Calculated properties

Within PBE0-D3(BJ)//ωB97X-D3(BJ), gaseous SnH2(CO) (name: carbonyldihydridotin) (remark: not checked against measurements) is found to have a vertical ionization energy of 8.58 eV, an adiabatic ionization energy (AIE) of 8.15 eV, an adiabatic electron affinity (AEA) of 0.91 eV and an anion vertical electron detachment energy (VEDE) of 1.41 eV.
the reaction CH2OH* → CH2* + OH* on Rh(111) was studied in rev-vdW-DF2 (remark: this method missed its lab check), where its intrinsic activation energy of the surface step, from the adsorbed reactant equals 0.94 eV.
the gas-phase reaction Ru(EtCp)Et(CO)2 + NH3 → RuEt(NH2)(CO)2 + EtCpH was studied in transition-state theory on PBE0-D3(BJ) (remark: not checked against measurements; the saddle lies below the separated products; the barrier from the reactants' complex may be much higher), where its lg(k′/s⁻¹) at 200 °C and 100 Pa coreactant partial pressure, pseudo-first-order equals -13.3, its lg(k′/s⁻¹) at 300 °C and 100 Pa coreactant partial pressure, pseudo-first-order equals -10.7 and its lg(k′/s⁻¹) at 400 °C and 100 Pa coreactant partial pressure, pseudo-first-order equals -8.8.
Within LAK on r2SCAN geometries, a Ga atom (bonded to 4 O at 1.82 to 1.93 Å) in amorphous mixed oxide of indium, gallium and zinc in the atomic proportions 1:1:4 (quenched structure 3, no defects) (remark: such values missed their lab check; a learned potential made the glass) is found to have a ⁷¹Ga quadrupole coupling constant (C_Q) of 13.1 MHz.